Within r2SCAN+U, orthorhombic FeY2SbO7 (Imma, orthorhombic) is found to have an elastic stiffness constant C44 of 93.4 GPa, an elastic stiffness constant C55 of 101 GPa and an elastic stiffness constant C66 of 112 GPa. Within r2SCAN, monoclinic ZnCu2SiSeS3 (Cm, monoclinic) is found to have an elastic stiffness constant C44 of 50.7 GPa, an elastic stiffness constant C55 of 48.6 GPa, an elastic stiffness constant C66 of 23.1 GPa, an elastic stiffness constant C15 of -0.8 GPa, an elastic stiffness constant C25 of -0.6 GPa and an elastic stiffness constant C35 of -0.3 GPa. Within r2SCAN, monoclinic CoZr4Ge3 (Pm, monoclinic) is found to have an elastic stiffness constant C11 of 260 GPa, an elastic stiffness constant C12 of 79.0 GPa, an elastic stiffness constant C13 of 75.9 GPa, an elastic stiffness constant C22 of 202 GPa, an elastic stiffness constant C23 of 113 GPa and an elastic stiffness constant C33 of 202 GPa. Within r2SCAN, Pd4Al3Si (R3) is found to have an elastic stiffness constant C11 of 264 GPa, an elastic stiffness constant C12 of 113 GPa, an elastic stiffness constant C13 of 124 GPa, an elastic stiffness constant C33 of 284 GPa, an elastic stiffness constant C44 of 73.8 GPa and an elastic stiffness constant C14 of 7.2 GPa. Within r2SCAN+U, CaFeSn2O6 (P42/nmc) is found to have an elastic stiffness constant C11 of 319 GPa, an elastic stiffness constant C12 of 120 GPa, an elastic stiffness constant C13 of 118 GPa, an elastic stiffness constant C33 of 307 GPa, an elastic stiffness constant C44 of 84.6 GPa and an elastic stiffness constant C66 of 85.4 GPa. monoclinic PtY6As2S3 (C2/m, monoclinic) was studied in r2SCAN, where its elastic stiffness constant C44 equals 75.4 GPa, its elastic stiffness constant C55 equals 36.7 GPa, its elastic stiffness constant C66 equals 39.4 GPa, its elastic stiffness constant C15 equals 11.6 GPa, its elastic stiffness constant C25 equals -8.1 GPa and its elastic stiffness constant C35 equals -5.4 GPa. monoclinic CaGeP2O8 (C2/m, monoclinic) was studied in r2SCAN, where its elastic stiffness constant C44 equals 74.3 GPa, its elastic stiffness constant C55 equals 55.8 GPa, its elastic stiffness constant C66 equals 71.3 GPa, its elastic stiffness constant C15 equals -28.4 GPa, its elastic stiffness constant C25 equals -22.5 GPa and its elastic stiffness constant C35 equals -14.7 GPa. Within r2SCAN, rhombohedral Au3RhCa4 (R-3m, rhombohedral) is found to have an elastic stiffness constant C11 of 94.5 GPa, an elastic stiffness constant C12 of 42.9 GPa, an elastic stiffness constant C13 of 40.5 GPa, an elastic stiffness constant C33 of 93.8 GPa, an elastic stiffness constant C44 of 23.3 GPa and an elastic stiffness constant C14 of -2.9 GPa.